hydroxylated m-HfO2(-111) slab with 2.3 singly coordinated and 2.3 bridge-bonded OH groups per nm² of surface, surface Hf atom (bonded to 6 O, and to O of the adsorbate; 1.9 Å below the adsorbate-free surface's top heavy atom; one of 2 alike) beside intact adsorbed CoCp(CO)2, areal coverage of 0.76 per square nanometer; PBEsol ΔSCF on r²SCAN+rVV10 geometries (remark: its lab check passed, but had no case like this; its calibration, in a metal, may not carry over; a bond of the surface opens; less sure, as electrons probably drifted into a level that the hole pulls down; less sure for a transition metal in a compound); Hf 4f7/2 core-level binding energy (CLBE, from the surface's pre-adsorption vacuum level, aligned to one measured peak) 21.11 eV
α-cristobalite SiO2(101) with 4.9 single silanols per nm², Hf atom (in C6H15HfO3; bonded to 3 O, and to 2 O of the surface) of the adsorbed product of the step O-Hf(OiPr)3* + H2O → O-Hf(OH)(OiPr)2* + iPrOH (earlier: Hf(OiPr)4 monomer binds at O-H and loses OiPr as iPrOH), coverage 0.61 per nm²; r²SCAN ΔSCF on r²SCAN+rVV10 geometries (remark: its lab check passed, but had no case like this; its calibration, in a metal, may not carry over; the product may have lower forms; less sure for a transition metal in a compound); Hf 4f7/2 core-level binding energy (CLBE, from the surface's pre-adsorption vacuum level, aligned to one measured peak) 22.23 eV